At the r2SCAN level, HfFe4Rh (space group #216) shows a DOS(E_F) of 0.69 per eV per atom.

At the r²SCAN+rVV10 level, Ba6Ag2Zn (space group Fmmm) shows a DOS(E_F) of 0.97 per eV per atom.

At the r2SCAN level, MgCuSi (space group #44) shows a DOS(E_F) of 0.21 per eV per atom.

According to r2SCAN, HfCrGe (space group #189) has a DOS(E_F) of 0.45 per eV per atom.

According to r2SCAN, MnPd5Zn6 (space group Immm) has a DOS(E_F) of 0.26 per eV per atom.

At the r2SCAN level, Ba3LaSb2O9 (space group #164) shows a DOS(E_F) of 0.093 per eV per atom.

According to r2SCAN, MgAg8In2 (space group C2/m) has a DOS(E_F) of 0.26 per eV per atom.

According to r2SCAN, TiNb3Fe8 (space group R3m) has a DOS(E_F) of 0.88 per eV per atom.

At the r2SCAN level, MgAg4Sb2 (space group R-3m) shows a DOS(E_F) of 0.21 per eV per atom.

At the r2SCAN level, CoIr2Te6 (space group #12) shows a DOS(E_F) of 0.26 per eV per atom.

According to r2SCAN, Nb2Pt9Ag (space group #123) has a DOS(E_F) of 0.43 per eV per atom.

At the r2SCAN level, Sc4Cu2AuAl (space group #166) shows a DOS(E_F) of 0.62 per eV per atom.